Calculated properties

Within HISS+SOC, a Hg2 Mg1 Se1 Te2(010) slab [Cm] (9.0 Å thick film) is found to have a calculated band gap E$_{g}$ of 2.05 eV. Within GW (G₀W₀@r²SCAN), a Br1 Cl2 Rb1 Sr1(100) slab [P4/mbm] (7.6 Å thick film) (remark: doubtful) is found to have a calculated band gap E$_{g}$ of 7.96 eV.